Q: What does transition-state theory on ωB97M-V//r2SCAN+rVV10 give for bis(acetylacetonato)dicarbonylruthenium adsorbed on a full inhibitor layer of (dimethylamino)trimethylsilane (bound by SiMe3(NMe2) + H* → SiC3H9* + C2H7N; 2.8 per nm²) on a-SiO2 slab with 4.1 surface OH per nm² (1.45 nm² cell) (remark: not checked against measurements; one patch of a glass that a learned potential made; the slab has a lower form; with estimated vibrations)?
A: The Arrhenius parameter Ea of molecular desorption at 250 °C is 0.83 eV, the log10[k_des,mol (s⁻¹)] at 150 °C is 8.8, the log10[k_des,mol (s⁻¹)] at 250 °C is 10.7 and the log10[k_des,mol (s⁻¹)] at 350 °C is 12.0.